* KLaNiN2 [P2/m]: r2SCAN (remark: the magnetic order is undecided) max. atomic moment 0.44 Bohr magnetons, volume magnetization μ_0M 0.01 T, Fermi-level spin polarization magnitude 32 %, magnetic energy difference ΔE = E_other − E_FM (lowest-energy other order) 5 meV per magnetic atom
* Mg₄CoFe₁₀O₂₀ [I4₁/a]: HSE06 ρ 4.57 g/cm^3, signed distance to the hull of all other phases (positive above) 38 meV/atom
* CoNi3Be4 [I4/mmm]: r2SCAN shear modulus μ 140 GPa, Young's modulus E 341 GPa
* ScBePS [P3m1]: r2SCAN+rVV10 bulk modulus B 95 GPa
* Cu₃Ga₂P₄ [P4̄2m]: r2SCAN+rVV10 ρ 4.87 g/cm^3, signed distance to the hull of all other phases (positive above) 196 meV/atom, energy of cohesion 3.73 eV/atom, density of states at the Fermi energy 0.34 per eV per atom
* WC-type MoC, (202̄1) facet: r2SCAN surface energy σ 3.42 J/m2
* VPdAu [C2/c]: r2SCAN bulk modulus B 157 GPa
* Cu₂Se₃ [Pnnm]: r2SCAN+rVV10 ρ 6.05 g/cm^3, signed distance to the hull of all other phases (positive above) 78 meV/atom, energy of cohesion 3.36 eV/atom, density of states at the Fermi energy 0.45 per eV per atom